Computed values

At the r²SCAN level, orthorhombic CsDySiS4 (P2_12_12_1, orthorhombic) shows a powder d_eff of 0.60 pm/V, a largest second-harmonic generation d coefficient for all-parallel polarisations of 0.82 pm/V and a nonlinear optical Miller delta δ_M of 0.016 pm/V.
According to r²SCAN, monoclinic Zn3Se2S (Cc, monoclinic) has a powder d_eff of 14.8 pm/V, a largest second-harmonic generation d coefficient for all-parallel polarisations of 20.3 pm/V and a nonlinear optical Miller delta δ_M of 0.113 pm/V.